First-principles data

Cs2Sn2Cl5I (Amm2), +2% biaxial strain in the (001) plane, other dimensions held | DFT-PBEsol | energy relative to the unstrained cell 4.789 meV/atom | mean in-plane stress, positive in tension 1.011 GPa
hexagonal MgSrCu₂ (P6₃/mmc, #194) | DFT-PBEsol | energy of formation -0.04 eV/atom
hexagonal Ti₂AgNiAl₂ (P6̄m2, #187) | DFT-HSE06 | calculated band gap 0.00 eV
tetragonal PdNiGe (P4/nmm, #129), under uniaxial strain of +0.5% in the [001] direction | rMS-RPBEl | density of states within about 0.2 eV of the Fermi level 0.170 states/eV per atom | energy relative to the unstrained cell 0.261 meV/atom | uniaxial stress, positive in tension 0.974 GPa